Formula, Symmetry, Case, Functional, Remark, ²⁷Al quadrupolar coupling constant [MHz], Quadrupole asymmetry parameter, net unpaired spin inside the atomic Voronoi polyhedron [electrons], l = 0 projected spin population in the atom's PAW sphere [electrons], p-projected spin magnetization within the atom's PAW sphere [electrons], Atomic d spin population ρd (PAW sphere) [electrons]
wurtzite AlN, P63mc, "Ge on Al's site next to Si on Al's site, charge -1, spin 1/2, about Cs symmetry, nucleus: Al with 4 N at 1.83 to 1.95 Å, 3.24 Å from the atom with the most spin, mean of 2 alike", HSE06, this charge is never the stable one, 3.62, 0.45, 0.005, 0.001, 0.001, 0.001